First-principles data

With PET-MAD (a learned potential), we obtain for Si hopping along O-Si⁴⁺-O at a Si(001)/SiO2 interface, model A (around 18: Si-O-Si 144° and 154°) a formation energy relative to the atom in crystalline Si of 3.09 eV and an energy change in the hop of 1.11 eV.
With BEEF-vdW (Quantum ESPRESSO), we obtain for O* on Re(0001) a O adsorption energy at 1/4 ML of -3.57 eV, a O adsorption energy from 1/4 to 1/2 ML of -3.50 eV, a O adsorption energy from 1/2 to 1 ML of -3.20 eV and a change in work function at 1/4 ML of 0.25 eV.
Calculations on a (10-14) grain boundary in Ru with S for its roomy atom with PET-MAD (a learned potential) yield a segregation energy per defect of -0.474 eV, a boundary energy of 1.27 J/m² and an excess volume of 0.780 Å.
Calculations on the Σ5(210) Co GB co-doped with H (interstitial position 3) and P (compact substitutional position) with PET-OMATPES (a learned potential) yield a segregation energy per defect of -1.01 eV, a boundary energy of -0.839 J/m² and an excess volume of 0.809 Å.
Calculations on the S diffusion step along O-Si⁴⁺-O (site 128, θ(Si-O-Si) = 166°, 131°) in an amorphous SiO₂ network with a V_O defect with HSE06 (VASP, on relaxed structures) yield an energy change in the hop of -0.275 eV and a migration barrier of 2.11 eV.
With r²SCAN (VASP, relaxed), we obtain for the P-for-Si substitution at plane 5, site 3 (4-fold coordinated by Si) in wide sample 3 of the a-Ti₀.₅₀Si₀.₅₀-on-Si contact a segregation energy from the bulk of -0.279 eV, a shift of the electron barrier of -0.290 eV and a volume added by the dopant of -2.86 Å³.
With PET-MAD (a learned potential), we obtain for a Σ27(115) grain boundary in Ir with P at interstitial site 2 and H at interstitial site 3 a segregation energy per defect of -1.28 eV, a boundary energy of 0.415 J/m² and an excess volume of 0.636 Å.
With BEEF-vdW (VASP, free layers: 2, layers: 4), we obtain for O* on Ru(0001) a O adsorption energy at 1/4 ML of -2.79 eV, a O adsorption energy from 1/4 to 1/2 ML of -2.11 eV and a O adsorption energy from 1/2 to 1 ML of -1.50 eV.
With a tunnelling model on r²SCAN (VASP, relaxed, spin orbit: False), we obtain for the In_Si defect coordinated to 1 Hf and 4 Si at site 4 in plane 2 of Si/a-Hf₀.₅₀Si₀.₅₀ junction sample 4 a log10 of the contact resistivity in Ω cm² of -8.84.
Calculations on a (20-23) grain boundary in Ru with O in hole 1 and O in hole 2 and O in hole 3 and O for its tight atom with PET-MAD (a learned potential) yield a segregation energy per defect of -1.38 eV, a boundary energy of -1.42 J/m² and an excess volume of 1.10 Å.
With r2SCAN, we obtain for Sn for Si in the film (site 4, with 7 Ti and 3 Si as neighbours) at a contact of amorphous Ti0.50Si0.50 on Si, sample 3 a volume added by the dopant of 8.83 Å³, an energy left once the dopant is taken out of 0.0028 eV and a volume change left once the dopant is taken out, in size of 0.15 Å³.
Calculations on P for Ge in the film (site 6, with 7 Ti, 1 Ge and 1 Si as neighbours) at a contact of amorphous Ti0.50(Si,Ge)0.50 on Si0.5Ge0.5, sample 4 with HSE06+SOC yield a segregation energy from the bulk of -1.40 eV and a shift of the electron barrier of 0.0676 eV.